First-principles data

crystal	space group	case	functional	remark	result
MnPd14Ag	P4/mmm	-	optPBE-vdW	-	density of electronic states g(E) within roughly 0.4 eV on either side of the Fermi level 1.425 states/eV per atom; electron spin polarization in an energy window around E_F 3.92 %; maximum local spin moment 3.922 Bohr magnetons
GeSi₅C₂	P3m1	-	LAK	-	density of electronic states g(E) within roughly 0.4 eV on either side of the Fermi level 0.144 states/eV per atom
Mo₂Nb₂O₉N	P1	pair in the middle configuration	HSE	-	density of electronic states g(E) within roughly 0.4 eV on either side of the Fermi level 0.135 states/eV per atom
Sr3Ca4Zn	P4/mmm	neutral Ca-on-Sr antisite (site 2 of 2), 32-atom cell	GGA-PBEsol	-	density of electronic states g(E) within roughly 0.4 eV on either side of the Fermi level 1.179 states/eV per atom
Si₄GeSn₃	Cmm2	neutral vacancy on the silicon sublattice (next to 1 Ge, 2 Si and 1 Sn), 32 atoms per supercell	r2SCAN+SOC	-	density of electronic states g(E) within roughly 0.4 eV on either side of the Fermi level 0.198 states/eV per atom
ScHf2ZrN4	P2/m	-	optB88-vdW	-	density of electronic states g(E) within roughly 0.4 eV on either side of the Fermi level 0.289 states/eV per atom
Sc₄As₃Te	Cmmm	substitutional zirconium on the scandium site (next to 5 As and 1 Te), 1 out of 16	SCAN+rVV10	-	density of electronic states g(E) within roughly 0.4 eV on either side of the Fermi level 0.319 states/eV per atom
AgCa₅	C2/m	-	HSE	-	density of electronic states g(E) within roughly 0.4 eV on either side of the Fermi level 0.832 states/eV per atom
AlB2-type titanium diboride	-	substitutional bromine on the boron site, 1 out of 16	OFR2	-	density of electronic states g(E) within roughly 0.4 eV on either side of the Fermi level 0.376 states/eV per atom
Mg9In2Sn	P4/mmm	-	GGA-PBEsol	-	density of electronic states g(E) within roughly 0.4 eV on either side of the Fermi level 0.399 states/eV per atom
FeSrBa₂O₆	I4/m	substitutional chlorine on the oxygen site (site 1 of 2), 1 out of 24	HSE	doubtful: the cell isn't fully relaxed	density of electronic states g(E) within roughly 0.4 eV on either side of the Fermi level 0.022 states/eV per atom; electron spin polarization in an energy window around E_F -96.36 %; total magnetization of the cell 15 Bohr magnetons; maximum local spin moment 2.663 Bohr magnetons
TiNb₂Ta₂C₅	R3m	neutral tantalum antisite on the niobium site (site 1 of 2), 40 atoms per supercell	SOGGA	-	density of electronic states g(E) within roughly 0.4 eV on either side of the Fermi level 0.327 states/eV per atom
dihafnium silicide	I4/mcm	substitutional iron on the hafnium site, 1 out of 16	r²SCAN	-	density of electronic states g(E) within roughly 0.4 eV on either side of the Fermi level 0.477 states/eV per atom; electron spin polarization in an energy window around E_F 11.93 %; total magnetization of the cell 2.656 Bohr magnetons; maximum local spin moment 3.006 Bohr magnetons
TaZr₃Y₃N₈	R-3m	neutral tantalum interstitial, 60 atoms per supercell	HSE	-	density of electronic states g(E) within roughly 0.4 eV on either side of the Fermi level 0.182 states/eV per atom
Pt₅S₄Se₃Te₃	P3m1	neutral selenium antisite on the platinum site (site 1 of 5), 45 atoms per supercell	SOGGA	doubtful: the average over energy may be far from the value at the Fermi level itself, and can even change the other way	density of electronic states g(E) within roughly 0.4 eV on either side of the Fermi level 0.296 states/eV per atom
Al₃Pt₂Y	P6/mmm	substitutional cadmium on the aluminum site, 1 out of 18	MS-PBEl	-	density of electronic states g(E) within roughly 0.4 eV on either side of the Fermi level 0.390 states/eV per atom